Calculated properties

We ran r2SCAN meta-GGA on BaCaHg4P4 (I-4m2, No. 119) and found that its calculated least direct gap is 1.01 eV. We ran HSE06+D3 on NaPb2IF4 (P4mm, No. 99) and found that its calculated least direct gap is 4.07 eV, its density is 6.70 g/cm³ and its energy above competing phases is 28 meV/atom. We ran HSE06 hybrid DFT on Cs2P2S6 (Immm, No. 71) and found that its calculated least direct gap is 2.93 eV. We ran HSE06 hybrid DFT on Pb2B5O9I (Pnn2, No. 34) and found that its calculated least direct gap is 4.15 eV. We ran HSE06 hybrid DFT on NaAuH2 (R-3m, No. 166) and found that its calculated least direct gap is 2.74 eV. We ran GGA-PBE on Cs4PbMnSe4 (I222, No. 23) and found that its calculated least direct gap is 1.89 eV. When NaSiH3 (Cm, No. 8) is calculated with HSE06 hybrid DFT, the calculated least direct gap is 3.72 eV. We ran HSE06 hybrid DFT on VTc2O8 (C2/m, No. 12) and found that its calculated least direct gap is 1.01 eV.